[r2SCAN molecular dynamics] hydroxylated monoclinic HfO2(-111) with 2.3 singly coordinated and 2.3 bridging OH per nm², after OH-for-Cl exchange at 3.1 per nm², one impact of a neutral 25 eV Ar atom, normally incident, aimed 0.33 Å from Hf at depth 1.4 Å and 1.66 Å from O at depth 0.9 Å, substrate temperature 0 K, depths relative to the highest substrate atom, negative above it (remark: one trajectory, not a mean): increase in potential energy at t = 1.2 fs = -0.03 eV, increase in potential energy at t = 7.1 fs = -0.07 eV, increase in potential energy at t = 13 fs = -0.05 eV, increase in potential energy at t = 18.9 fs = 0.64 eV, increase in potential energy at t = 24.9 fs = 7.39 eV, increase in potential energy at t = 30.1 fs = 20.58 eV
[r2SCAN molecular dynamics] hydrogen-terminated silicon (111) surface with one H on each topmost atom, one impact of a neutral 25 eV Ar atom, impinging along the normal, aimed 0.1 Å from the highest Si, with the line 0.10 Å from an H atom 1.5 Å over the top and 0.10 Å from an Si atom in the top level, surface at 0 K, depths below the host's highest atom (above it negative) (remark: one trajectory, not a mean): increase in potential energy at t = 1.2 fs = 0.00 eV, increase in potential energy at t = 7.1 fs = 0.12 eV, increase in potential energy at t = 13 fs = 1.01 eV, increase in potential energy at t = 19 fs = 4.75 eV, increase in potential energy at t = 22.3 fs = 7.47 eV, increase in potential energy at t = 26.4 fs = 4.37 eV
[r2SCAN molecular dynamics] initially clean asymmetric-dimer Ge(100)-p(2×2) with HF added to a coverage of 4.7 × 10¹⁴ cm⁻², recoil ejection of H from the surface, individual trajectory of hydrogen recoiling perpendicularly outward from 0.16 Å below the slab's highest atom, initial kinetic energy 3.387 eV, 1 H–Ge bond to the surface, 0 K, 1.28 nm² cell: increase in potential energy at t = 2.25 fs = 1.15 eV, increase in potential energy at t = 5.37 fs = 2.47 eV, increase in potential energy at t = 10.31 fs = 2.99 eV, increase in potential energy at t = 16.32 fs = 3.16 eV
[r2SCAN molecular dynamics] initially bare β-Si3N4(10-10), then modified (2 N replaced by 3 O: 6.0 per nm²), recoil ejection of SiO3 from the surface, kick along the outward normal to the group SiO3 as a whole with ligands that it shared with its neighbours, which has 1 Si-O and 3 O-Si bonds to the surface and whose Si lies 2.42 Å below the highest atom, 1.32 nm² cell at 0 K, one trajectory after a recoil of 29.67 eV: increase in potential energy at t = 78.81 fs = 22.41 eV, increase in potential energy at t = 117.92 fs = 21.76 eV, increase in potential energy at t = 119.51 fs = 21.76 eV, increase in potential energy at t = 127.41 fs = 21.64 eV, increase in potential energy at t = 164.07 fs = 21.73 eV
[r2SCAN molecular dynamics] initially bare amorphous InGaZnO4, then modified (O replaced by 2 Cl: 0.9 per nm²), recoil ejection of ZnCl from the surface, kick along the outward normal to the group ZnCl as a whole with ligands that it shared with its neighbours, which has 2 Zn-O, 1 Zn-Cl and 1 Cl-Zn bonds to the surface and whose Zn lies 1.37 Å below the highest atom, 1.16 nm² cell at 0 K, one trajectory after a recoil of 12.04 eV (remark: a learned potential made the glass): increase in potential energy at t = 10.55 fs = 0.68 eV, increase in potential energy at t = 22.09 fs = 1.65 eV, increase in potential energy at t = 34.09 fs = 2.64 eV, increase in potential energy at t = 47.01 fs = 3.65 eV, increase in potential energy at t = 61.13 fs = 4.49 eV, increase in potential energy at t = 75.32 fs = 4.94 eV
[r2SCAN molecular dynamics] clean Mo(110), one impact of a neutral 25 eV Kr atom, 0° off-normal, 0 K slab, initial line of flight 0.87 Å from Mo in the top layer and 0.84 Å from Mo at z = 2.1 Å, depth z positive into the slab from the outermost host atom (remark: one trajectory, not a mean): increase in potential energy at t = 249.3 fs = 6.03 eV, increase in potential energy at t = 375.3 fs = 6.86 eV
[r2SCAN molecular dynamics] rearranged form of amorphous SiO2 with F, one impact of a neutral 25 eV Kr atom, incident along the normal, aimed at a point 0.1 Å from the highest Si atom, on a line that passes 0.89 Å from F 0.8 Å above the top and 0.10 Å from Si 0.4 Å below the top, slab at 0 K, depths below the host's highest atom, negative above it (remark: the total energy wasn't well conserved; one trajectory, not a mean; a learned potential made the glass): increase in potential energy at t = 347.7 fs = 11.49 eV, increase in potential energy at t = 431.7 fs = 10.04 eV
[r2SCAN molecular dynamics] bare Cu(111), one impact of a neutral 50 eV Ar atom, incident at 75° from the normal, on a line that passes 1.68 Å from Cu at the top and 0.98 Å from Cu at the top, slab at 0 K, depths below the host's highest atom, negative above it (remark: one trajectory, not a mean): increase in potential energy at t = 25.9 fs = 0.04 eV, increase in potential energy at t = 30.1 fs = 0.10 eV, increase in potential energy at t = 59.7 fs = 2.48 eV, increase in potential energy at t = 74.4 fs = 4.25 eV, increase in potential energy at t = 85.8 fs = 1.76 eV, increase in potential energy at t = 115.9 fs = 1.31 eV
[r2SCAN molecular dynamics] bare TiN(100) modified by 2:1 O-for-N replacement (5.6/nm²), recoil ejection of Ti from the surface, kick along the outward normal to the Ti atom, which has 1 Ti-N and 4 Ti-O bonds to the surface and is outermost, 0.71 nm² cell at 0 K, one trajectory after a recoil of 14.67 eV: increase in potential energy at t = 79.63 fs = 10.65 eV, increase in potential energy at t = 99.28 fs = 11.63 eV, increase in potential energy at t = 121.73 fs = 12.46 eV
[r2SCAN molecular dynamics] bare MgO(100) modified by 2:1 F-for-O replacement (11.4/nm²), recoil ejection of MgF4 from the surface, MgF4 with its shared ligands kicked outward normal to the surface, its Mg bonded to 1 surface F atoms and its F atoms making 7 bonds to surface Mg, Mg 0.45 Å under the uppermost atom, 1.41 nm², 0 K, one run at 23.88 eV recoil (remark: the fragment may still share charge with the slab where its flight was stopped): increase in potential energy at t = 7.95 fs = 2.12 eV, increase in potential energy at t = 15.8 fs = 4.95 eV, increase in potential energy at t = 24.54 fs = 7.20 eV, increase in potential energy at t = 34.27 fs = 9.25 eV, increase in potential energy at t = 44.66 fs = 11.65 eV, increase in potential energy at t = 57.92 fs = 14.27 eV
[r2SCAN molecular dynamics] reconstructed bare β-Ga2O3(010), recoil ejection of O from the surface, 8.658 eV O recoil perpendicular to and away from the surface, site 1.53 Å below the outermost atom, 3 O–Ga surface bonds, cell area 1.37 nm², 0 K, one run: increase in potential energy at t = 5.49 fs = 2.17 eV, increase in potential energy at t = 12.27 fs = 3.93 eV, increase in potential energy at t = 21.73 fs = 5.30 eV, increase in potential energy at t = 36.92 fs = 6.78 eV, increase in potential energy at t = 56.79 fs = 7.49 eV, increase in potential energy at t = 77.79 fs = 7.29 eV
[r2SCAN molecular dynamics] pristine Si0.5Ge0.5(100) in the p(2×2) asymmetric-dimer configuration, one impact of a neutral 50 eV Ar atom, incident at 55° from the normal, on a line that passes 0.66 Å from Si 3.0 Å below the top and 1.91 Å from Si 1.8 Å below the top, slab at 0 K, depths below the host's highest atom, negative above it (remark: one trajectory, not a mean): increase in potential energy at t = 0.8 fs = -0.04 eV, increase in potential energy at t = 5 fs = -0.02 eV, increase in potential energy at t = 9.2 fs = 0.05 eV, increase in potential energy at t = 13.4 fs = 0.24 eV, increase in potential energy at t = 17.6 fs = 0.70 eV, increase in potential energy at t = 21.8 fs = 1.53 eV